Calculated properties

Formula & System & Theory & Remark & Core-level Ga 2p3/2 binding energy (from the vacuum level of the adsorbate-free surface, calibrated to one measured line) [eV] \\
\hline
clean GaN(10-10) & surface Ga atom (bonded to 3 N, and to F of the adsorbate; 0.1 Å below the adsorbate-free surface's top heavy atom) beside intact adsorbed MoF6, at a coverage of 1.01/nm² & r2SCAN ΔSCF on r2SCAN+rVV10 geometries & its lab check passed, but had no case like this; its calibration, in a metal, may not carry over & 1122.02 \\
clean m-HfO2(-111) & Ga atom (in C4H10Ga; bonded to 2 C, and to 2 O of the surface) of the adsorbed product of the step GaEt3 → GaEt2* + Et*, at a coverage of 0.76/nm² & r2SCAN ΔSCF on r2SCAN+rVV10 geometries & its lab check passed, but had no case like this; its calibration, in a metal, may not carry over; the product may have lower forms & 1122.02 \\
bare β-Ga2O3 (010) surface & surface Ga atom (bonded to 3 O, and to F of the adsorbate; 0.1 Å below the adsorbate-free surface's top heavy atom; Ga-O 1.80 to 1.88 Å, Ga-adsorbate F 1.89 Å) beside reacted HF (split into F (on Ga) and H (on O)), at a coverage of 0.73/nm² & HSE06 ΔSCF on r2SCAN+rVV10 geometries & its lab check passed, but had no case like this; the surface is metastable, as it has a lower form; its calibration, in a metal, may not carry over; other products may be lower & 1124.32 \\